Computed values

N_O point defect close to the interface of amorphous Al₂O₃ on amorphous InGaZn₄O₇, 2.3 Å into the amorphous Al2O3 from interface 1, at a site bonded to 4 Al, Fermi level at the VBM of amorphous InGaZn4O7, against N2 molecules and O2 molecules; HISS (remark: one site in one model; not checked against measurements); ΔHf (q = +1) 3.44 eV; ΔHf (q = 0) 5.59 eV; ΔHf (q = -1) 7.91 eV
the aqueous cleavage of the Ti-O bond of Ti(OH)3-OTi(OH)3 (a cluster model of TiO2) by acid hydrolysis with H3O⁺, 6 further explicit waters, etchant at 1 mol/L, hydrolysis; LC-ωPBE-D3(BJ)/SMD//B3LYP-D4 (remark: this method missed its lab check; includes the metal's uptake of water; the metal may hold too few waters; forms with a further bridge, which can be much lower, were left out); reactant-complex free energy at 25 °C, referenced to the free reactants -33.1 kJ mol⁻¹; activation free energy ΔG‡ for breaking the Ti-O bond at 25 °C (referenced to infinitely separated reactants) 10.3 kJ mol⁻¹; Gibbs energy ΔG of the post-reactive complex relative to the reactants at infinite separation (25 °C) 5.3 kJ mol⁻¹
wurtzite aluminum nitride (space group No. 186), Ge at the Al position paired with O at the N position, charge +1, spin 1/2, about Cs symmetry, nucleus: Al with 1 O at 1.84 Å and 3 N at 1.86 to 1.89 Å, 3.3 Å from the atom with the most spin; HSE06 hybrid DFT (remark: this charge is never the stable one; the isotropic part lacks core polarization); smallest-magnitude principal component of A(²⁷Al) -3.36 MHz; intermediate-magnitude principal component of A(²⁷Al) -4.70 MHz; ²⁷Al principal hyperfine constant Aii (largest in magnitude) -5.57 MHz
Zr (space group P63/mmc), B trapped at a vacancy, B next to 6 Zr; r2SCAN meta-GGA (remark: not checked against measurements; a site further from the vacancy may bind it more); Eb of interstitial B to the vacancy (no ZPE, Eb > 0 for attraction) -0.03 eV; binding energy Eb between the vacancy and the B interstitial (zero-point vibrations included, positive if binding is favourable) -0.03 eV
zircon-type hafnium orthosilicate, Al at the Si position paired with an O vacancy, charge 0, spin 1/2, about Cs symmetry, nucleus: O with 1 Si at 1.65 Å and 2 Hf at 2.15 to 2.24 Å, 3.85 Å from the atom with the most spin; DD-PBE0 on HSE06 geometries; Fermi contact hyperfine coupling a_iso of ¹⁷O -13.8 MHz; anisotropic ¹⁷O hyperfine coupling constant b (A∥ = a + 2b) -2.19 MHz; ∫(ρ↑ − ρ↓) dV over the atom's Voronoi cell 0.053 electrons
the reaction Rh(acac)(cod)* → Rh(cyclo[CH2CH2CHCHCH2CHCHCH])(acac)* + H* on Rh(211) precovered with 5.6 CH3 per nm², 1.78 nm² cell, acac: acetylacetonate, cod: 1,5-cyclooctadiene; optB88-vdW//rev-vdW-DF2 (remark: the same calculation in rev-vdW-DF2 missed its lab check on clean surfaces' barriers); activation energy from the adsorbed reactant 1.26 eV; transition-state energy relative to the gas-phase reactant 0.15 eV
OH-terminated α-cristobalite SiO₂(101) bearing 4.9 single Si–OH groups per square nanometer, Fe atom (in C5H5FeO3; bonded to 3 C, and to 2 O of the surface) of the adsorbed product of the step O-Fe(C5H5)* + O3 → O-Fe(C5H5O3)* (earlier: FeCp2 binds at O-H and loses Cp as CpH), areal coverage of 0.61 per square nanometer; r2SCAN ΔSCF on r2SCAN+rVV10 geometries (remark: its lab check passed, but had no case like this; its calibration, in a metal, may not carry over; the product may have lower forms; less sure, as electrons probably drifted into a level that the hole pulls down; about the mean of a spin-split line; less sure for a transition metal in a compound); Fe 2p3/2 binding energy (referenced to the vacuum level of the adsorbate-free surface, calibrated to one measured line) 714.25 eV
transition state of the gas-phase abstraction Pt(acac)2 + NH2 → Pt(CH3C(O)CHC(CH2)O)(acac) + NH3, doublet path; acac: acetylacetonate; ωB97X-D3(BJ); magnitude of the imaginary vibrational frequency 1787 cm-1; sum of Hirshfeld charges on the atoms of the first reactant 0.02 e; integrated spin density on the atoms of reactant 1 0.43
clean Ni(111), band of the Mo-Cl stretch of Cl bonded to Mo (one mode per cell) at the reacting site after the step MoO2Cl2 → MoO2Cl* + Cl*, lateral cell size 0.8 nm²; rev-vdW-DF2 (remark: not checked against measurements; the product may have lower forms); IR intensity per cell from the dynamic dipole normal to the surface 26 km/mol
zinc-blende SiGe (space group F-43m), Co on Si's site, an ordered alloy, charge 0, spin 1/2, about C3v symmetry, nucleus: Si with 4 Ge at 2.39 to 2.40 Å, 3.92 Å from the atom with the most spin, mean of 3 alike; DD-PBE0 on HSE06 geometries (remark: may be spin-contaminated; the isotropic part lacks core polarization); isotropic part of the ²⁹Si hyperfine tensor -7.19 MHz; anisotropic ²⁹Si hyperfine constant b (A∥ = a + 2b) 0.31 MHz
amorphous In-Ga-Zn oxide (In:Ga:Zn = 2:3:1), Ga atom (bonded to 5 O; 2.40 Å from the defect) at interstitial H (charge -1; as a hydroxyl; nearest metals Ga at 2.4 Å, Ga at 2.5 Å, In at 2.6 Å, Ga at 2.7 Å and In at 2.9 Å); LAK on r2SCAN geometries (remark: such values missed their lab check; a learned potential made the glass; it may ionize in a larger cell; metals trap two of the electrons, and in HSE06 such forms are almost never as stable as charge +1); ⁷¹Ga NMR quadrupolar coupling parameter C_Q -21.6 MHz
cubic gallium(III) arsenide, O at the As position paired with Si at the Ga position, charge -1, spin 1/2, about Cs symmetry, nucleus: O with 1 Si at 1.60 Å and 1 Ga at 1.95 Å, part of the defect, 2.95 Å from the atom with the most spin; PBEsol on HSE06 geometries (remark: this charge is never the stable one; not a gapped ground state in this method); oxygen-17 quadrupole coupling constant (QCC) -5.74 MHz; ∫(ρ↑ − ρ↓) dV over the atom's Voronoi cell 0.019 electrons
amorphous phase of In-Ga-Zn-O with 3:2:1 cation stoichiometry, In atom (bonded to 6 O at 2.04 to 2.39 Å), non-defective cell, melt-quench realization 5; HSE06 on r2SCAN geometries (remark: such values missed their lab check, which had only other elements; a learned potential made the glass); ¹¹⁵In quadrupolar coupling constant C_Q -285 MHz
Ru(0001), with a full layer of H in fcc hollows, F atom (bonded to Si; one of 2 alike) of intact adsorbed SiF2, coverage 0.99 per nm²; r2SCAN ΔSCF on r2SCAN+rVV10 geometries (remark: its lab check passed, but had no case like this; a bond of the surface opens); F 1s core-level binding energy relative to EF (calibrated against one experimental peak) 685.55 eV
MoP (molybdenum phosphide) (space group No. 187), Be at the Mo position; RPBE on r2SCAN geometries (remark: not checked against measurements); defect formation energy of dissolved Be, chemical potentials fixed by bulk Be and bulk Mo 2.55 eV
gas-phase formation of TaH₃I₂ and AlH₂I from TaH₂I₃ and AlH₃ via ligand exchange; CCSD(T)//ωB97X-D3(BJ) (remark: not checked against measurements); ΔH of reaction at 298 K 4.1 kJ mol⁻¹
amorphous Al₂O₃ on an amorphous InGa₃Zn₂O₈ substrate, O atom (bonded to 3 Al at 1.79 to 1.82 Å; 2.6 Å from the defect's centre; 5.3 Å into the amorphous Al2O3 from the other interface) at an O vacancy with added N (charge 0; spin moment 1 μB; 5.2 Å into the amorphous Al2O3 from the interface) in a stack; r2SCAN ΔSCF on HSE06 geometries (remark: atoms' shifts narrowly missed their lab check; one small model of the interface; the mean of any spin-split line; includes a wider rearrangement of the stack); O 1s XPS peak shift toward higher binding energy from the average position inside the amorphous Al₂O₃ before the defect is introduced -0.18 eV
Si adatom on Ni/Si-terminated δ-Ni2Si(101), most stable termination, unreconstructed; RPBE + transition-state theory with r2SCAN vibrations (remark: the same calculation in r2SCAN missed its lab check on pure metals' adatoms; a lower path may exist); log10 D_defect (cm²/s) at 300 °C, ⊥ [010] -11.0; log10 of the surface-layer thickness–diffusivity product for mass transport (δD, cm^3 s^-1), 100 °C, across [010], at exact stoichiometry -29.4; log10 of the surface-layer thickness–diffusivity product for mass transport (δD, cm^3 s^-1), 300 °C, across [010], at exact stoichiometry -22.2; log10 of the surface-layer thickness–diffusivity product for mass transport (δD, cm^3 s^-1), 400 °C, across [010], at exact stoichiometry -20.2
F-43m BAs host with germanium incorporated at 1.56% of the boron lattice positions (5.7×10²⁰ cm⁻³), without spin-orbit coupling, periodic arrangement of neutral dopant atoms, undoped bulk r2SCAN cell dimensions; TASK on r2SCAN geometries (remark: not checked against measurements); scattering potential of the dopant for conduction electrons (product of cell volume and r.m.s. matrix element, wave vector change 0.66 Å⁻¹, 0.01 eV from the band edge) 14 eV Å³
V_O near the interface of amorphous Al₂O₃ deposited on monolayer WSe₂, at a depth of 4.9 Å in amorphous Al₂O₃ from interface 2, 3-fold coordinated by Al; HSE06+D3(BJ) (remark: one site in one model; not converged with the cell's size; a lower structure may be missing; this method missed its lab check); spacing of the (q/q−1) and (q+1/q) charge transition levels, U_eff = ε(q/q−1) − ε(q+1/q), at q = +1 -1.34 eV
normal near-interfacial Ge-Ge bond in a nitrided-GeO₂-on-Ge structure ((001) orientation), 0.1 Å from interface 2 in a-GeO₂, coordinated by 3 Ge and 1 O; HSE06 hybrid DFT (remark: one site in one model; one charge is only metastable; this method missed its lab check); (0/-2) charge transition level above the Ge VBM 1.26 eV; trap level depth Ec − Et for the 0/-2 transition, relative to Ec of germanium -0.59 eV; E(0/-2) − EV, with EV of amorphous GeO₂ 4.61 eV; energy from the 0/-2 transition level up to the amorphous GeO₂ CBM 0.58 eV
missing oxygen atom near the interface of o-Hf₀.₅Zr₀.₅O₂(100) on a-Al₂O₃, 0.8 Å into the orthorhombic Hf0.5Zr0.5O2 from interface 1, total charge +1, reaction: H in the O vacancy → the vacancy + H on a nearby anion; HISS (remark: one path at one site in one model; the products have a lower arrangement; not checked against measurements); reaction energy ΔEr (EFS − EIS) 3.34 eV
glassy AlOF, ligand transfer F* + SiCl(CH3)3 → Cl* + SiF(CH3)3, which hands Cl to a top Al atom (originally bonded to 4 F and 2 O), lateral cell area of 1.39 nm²; r2SCAN+rVV10 (remark: one site of one small amorphous model; the starting site has a lower form); chlorine-aluminum distance in the transition-state geometry, for the bond that forms 2.68 Å; silicon-fluorine distance in the transition-state geometry, for the bond that forms 2.12 Å; r(Si-Cl) at the TS, bond broken 2.45 Å; r(F-Al) at the TS, bond broken 3.51 Å; lower limit of the imaginary vibrational frequency at the transition state 144 cm-1
amorphous In-Ga mixed oxide with a molar In-to-Ga ratio of 1:2, O atom (bonded to 2 In and 1 Ga; 3.18 Å from the defect) at an O vacancy holding two H (charge +2; as one H on metal and a hydroxyl; the missing O was bonded to 2 Ga; nearest metals Ga at 1.8 Å, Ga at 2.0 Å, Ga at 2.7 Å, In at 3.3 Å and In at 3.5 Å); r2SCAN meta-GGA (remark: such values missed their lab check; a learned potential made the glass; the sign means little, as η is near 1); ¹⁷O QCC (C_Q) -4.56 MHz; EFG asymmetry parameter η 0.96
Co (space group P63/mmc), under a constant hydrostatic pressure of 8 GPa, in tension along [0001], other stresses relaxed, stress and strain counted from the hydrostatic state; DFT (PBEsol) (remark: past the first instability in PBEsol); length of the most stretched Co–Co bond at 27.5% tensile strain 2.848 Å; length of the most stretched Co–Co bond at 30% tensile strain 2.890 Å; length of the most stretched Co–Co bond at 32.5% tensile strain 2.932 Å; length of the most stretched Co–Co bond at 35% tensile strain 2.975 Å; length of the most stretched Co–Co bond at 37.5% tensile strain 3.018 Å
bare C54-TiSi2(001), surface Si atom (bonded to 2 Si and 4 Ti, and to Si of the adsorbate; 0.1 Å below the adsorbate-free surface's top heavy atom; one of 2 alike) beside reacted SiCl2 (split into Si (on Si and Ti) and 2 × Cl (on Ti)), coverage 0.64 per nm²; r2SCAN+rVV10 (remark: the thin slab distorts; the surface is metastable, as it has a lower form; other products may be lower); lower end of the Si–Si bond-length range 2.49 Å; length of the longest silicon–silicon bond 2.59 Å; Si-Ti bond length (min) 2.54 Å; max. Si-Ti bond distance 2.79 Å; Si–Si(adsorbate) bond length 2.30 Å
an α-In2Se3-type monolayer of GaInTe3 (Te-Ga-Te-In-Te from the bottom), relaxed from a polar start, fourfold metal below and sixfold above; PBEsol with spin-orbit coupling (remark: not checked against measurements; rough, as the gap is nearly or fully closed); valence-band maximum (VBM) at Γ vs. vacuum above the slab -5.097 eV; zone-center conduction-band minimum (CBM) measured from the upper-surface vacuum level -5.041 eV
H-passivated Si(100)-(2×1), each dimer atom bonded to one H, reaction Si-H* + Cu(hfac)2 → Si-Cu(hfac)* + Hhfac (ligand exchange on a hydrogen-ended surface), 1.18 nm² slab cell; r2SCAN+rVV10; ΔZPE_ads before reaction 0.00 eV; ΔZPE of reaction (separated reactants → separated products) 0.07 eV
the reaction NH2* + O* → NH* + OH* on Al-terminated D023-ZrAl3(110); RPBE//rev-vdW-DF2 (remark: not checked against measurements); reaction energy for separately adsorbed reactants and products 0.64 eV
gaseous Sb(NMe2), name: (dimethylamido)antimony; binary-encounter-Bethe (BEB) theory on G0W0 levels//ωB97X-D3(BJ) (remark: not checked against measurements; a ground state's spin is unsure); Maxwell-averaged electron ionisation rate coefficient ⟨σv⟩ at Te = 2 eV 1.2e-15 m³/s; Maxwell-averaged electron ionisation rate coefficient ⟨σv⟩ at Te = 3 eV 6.2e-15 m³/s; Maxwell-averaged electron ionisation rate coefficient ⟨σv⟩ at Te = 5 eV 2.9e-14 m³/s; Maxwell-averaged electron ionisation rate coefficient ⟨σv⟩ at Te = 10 eV 1.2e-13 m³/s
clean W(110), surface W atom (bonded to 10 W, and to C and Ni of the adsorbate; level with the adsorbate-free surface's top heavy atom; one of 2 alike) beside the adsorbed product of the step Ni(CO)4 → Ni(CO)3* + CO*, areal coverage of 0.88 per square nanometer; r2SCAN ΔSCF on r2SCAN+rVV10 geometries (remark: its lab check passed, but had no case like this; the product may have lower forms); W 4f7/2 core-level binding energy relative to EF (calibrated against one experimental peak) 31.15 eV; EB(W 4f7/2) − EB(substrate W 4f7/2) -0.24 eV; W 4f7/2 CLS in the initial-state approximation, relative to the substrate peak -0.18 eV; final-state contribution to the W 4f7/2 core-level shift relative to the substrate peak -0.06 eV
InGaZnO₄ (IGZO) (space group No. 10), Mn at the Ga position, Ga and Zn ordered in rows, charge -1, spin 5/2, about Cs symmetry, nucleus: Mn with 5 O at 2.06 to 2.27 Å, part of the defect and with the most spin; HSE06 hybrid DFT; ∫(ρ↑ − ρ↓) dV over the atom's Voronoi cell 4.633 electrons; site-projected net spin of s character (PAW sphere) 0.021 electrons; PAW-sphere p spin population of the atom 0.038 electrons; d-orbital spin population in the atom's PAW sphere 4.472 electrons